Simulation summary

formula & space group & method & result \\
\hline
RbMnF$_4$ & P2$_1$/c, #14 & r²SCAN+U & C$_{46}$ -3.8 GPa \\
Y$_3$Ni$_8$In & R3m, #160 & r²SCAN & C$_{11}$ 210 GPa; C$_{12}$ 103 GPa; C$_{13}$ 91.3 GPa; C$_{33}$ 221 GPa; C$_{44}$ 46.9 GPa; C$_{14}$ -11.2 GPa \\
C$_7$H$_9$BrClNO$_4$ & P$\bar{1}$, #2 & r²SCAN+rVV10 & C$_{24}$ -3.8 GPa; C$_{25}$ -1.4 GPa; C$_{26}$ 2.1 GPa; C$_{34}$ -0.2 GPa; C$_{35}$ -7.5 GPa; C$_{36}$ 0.1 GPa \\
FeAs$_4$ & C222$_1$, #20 & r²SCAN & C$_{44}$ 56.1 GPa; C$_{55}$ 79.1 GPa; C$_{66}$ 114 GPa \\
CsGeTaS$_5$ & P$\bar{1}$, #2 & r²SCAN+rVV10 & C$_{11}$ 89.9 GPa; C$_{12}$ 5.4 GPa; C$_{13}$ 16.5 GPa; C$_{22}$ 27.1 GPa; C$_{23}$ 18.8 GPa; C$_{33}$ 55.1 GPa \\
CaMg2Au8 & C2/m & r²SCAN & C$_{46}$ -1.4 GPa \\
Ca$_4$PdGa$_3$ & Pmm2, #25 & r²SCAN & C$_{44}$ 23.3 GPa; C$_{55}$ 24.7 GPa; C$_{66}$ 32.6 GPa \\
Sc$_5$Pt$_6$In & Immm, #71 & r²SCAN & C$_{44}$ 54.9 GPa; C$_{55}$ 26.5 GPa; C$_{66}$ 44.0 GPa \\
La4Ni2GaGe4 & C2/m & r²SCAN & C$_{46}$ 3.8 GPa \\
TeS & P212121 & r²SCAN+rVV10 & C$_{11}$ 25.8 GPa; C$_{12}$ 2.4 GPa; C$_{13}$ 7.7 GPa; C$_{22}$ 11.2 GPa; C$_{23}$ 10.9 GPa; C$_{33}$ 20.3 GPa \\
Ca$_3$Pd$_2$Zn$_4$ & C2/m, #12 & r²SCAN & C$_{44}$ 19.7 GPa; C$_{55}$ 14.7 GPa; C$_{66}$ 25.7 GPa; C$_{15}$ -2.6 GPa; C$_{25}$ -13.5 GPa; C$_{35}$ -8.8 GPa \\
BaCa$_2$Ga$_2$Al$_3$ & P6$_3$/mmc, #194 & r²SCAN & C$_{11}$ 95.2 GPa; C$_{12}$ 27.0 GPa; C$_{13}$ 25.3 GPa; C$_{33}$ 93.5 GPa; C$_{44}$ 37.7 GPa \\
Ti$_2$MnFeIr$_2$Al$_2$ & P$\bar{4}$m2, #115 & r²SCAN & C$_{11}$ 299 GPa; C$_{12}$ 44.3 GPa; C$_{13}$ 144 GPa; C$_{33}$ 206 GPa; C$_{44}$ 132 GPa; C$_{66}$ 41.8 GPa \\
MnSb2O4 & P42/mbc & r²SCAN+U & C$_{11}$ 56.8 GPa; C$_{12}$ 49.4 GPa; C$_{13}$ 27.4 GPa; C$_{33}$ 109 GPa; C$_{44}$ 18.7 GPa; C$_{66}$ 37.9 GPa \\
PtCuAg$_2$ & P4mm, #99 & r²SCAN & C$_{11}$ 215 GPa; C$_{12}$ 92.0 GPa; C$_{13}$ 131 GPa; C$_{33}$ 161 GPa; C$_{44}$ 65.3 GPa; C$_{66}$ 40.1 GPa \\
Fe$_2$IrPt & I4/mmm, #139 & r²SCAN & C$_{11}$ 322 GPa; C$_{12}$ 174 GPa; C$_{13}$ 197 GPa; C$_{33}$ 332 GPa; C$_{44}$ 144 GPa; C$_{66}$ 167 GPa \\